Al3 Zr1 [#139], chlorine-for-aluminum substitution, the 4d Al site, D023 structure by r²SCAN → relaxation volume (200-site supercell) 7.3 Å³, distance from the defect atom to the nearest Al atom 2.72 Å, displacement of the Cl defect atom from the center of its site 0.47 Å, Bader charge of the Cl defect atom -0.96 e